Simulation summary

DFT-r2SCAN run on Ge in Fd-3m, Se on Ge's site at the Lomer edge dislocation, Burgers vector 1/2⟨110⟩, line along ⟨110⟩, glide plane (001), core structure: 5/7 ring, one defect per 16.1 Å of line (remark: the crystal between the cell's cores is strongly sheared) finished: nearest-neighbor distance of Se in bulk, q = +2 = 2.61 Å, q_Löwdin(Se), bulk, defect charge +2 = 0.06 e